Simulation summary

tetragonal CsLi2F3 in I4/mmm; RPA@r2SCAN (remark: doubtful: it includes the strain energy of another functional's geometry); ΔH_f -3.00 eV per atom
trigonal Al2Tl2OSe3 in P3m1; HSE06 hybrid DFT; ΔH_f -0.83 eV per atom
triclinic ZnIn3PTe2Se2 in P1; WC (remark: doubtful: it includes the strain energy of another functional's geometry); ΔH_f -0.38 eV per atom
rhombohedral CuAl4GaO8 in R3m; TM; ΔH_f -2.52 eV per atom
tetragonal Pt2InGa in P4/mmm; r2SCAN meta-GGA; ΔH_f -0.50 eV per atom
tetragonal Zn2ScSn in P4/mmm; r2SCAN meta-GGA; ΔH_f -0.39 eV per atom
monoclinic Ag3NbS2TeSe in Cm; GGA-PBEsol; ΔH_f -0.40 eV per atom
orthorhombic Y2PtAl in Amm2; PET-MAD-S 1.6 (machine-learned potential); ΔH_f -0.90 eV per atom
BaRh3Al2 in P6/mmm; DFT-LDA (remark: doubtful: it includes the strain energy of another functional's geometry); ΔH_f -0.68 eV per atom
stannite Cu2HgGeTe4; MS2 (remark: doubtful: it includes the strain energy of another functional's geometry); ΔH_f -0.10 eV per atom
LaYPd2O5 in Pm; SCAN+rVV10; ΔH_f -2.54 eV per atom
orthorhombic ScGa2N3 in Immm; RPA@r2SCAN; ΔH_f -0.78 eV per atom
trigonal CdHg2SeTe2 in P3m1; r2SCAN+D3(BJ); ΔH_f -0.30 eV per atom
tetragonal Hf2Mn in I4/mmm; RPA@r2SCAN; ΔH_f -0.03 eV per atom
cubic TiRhCuSn in F-43m; PET-OMat-S (machine-learned potential); ΔH_f -0.44 eV per atom
rhombohedral Ga7NP6 in R3m; GGA-PBEsol; ΔH_f -0.32 eV per atom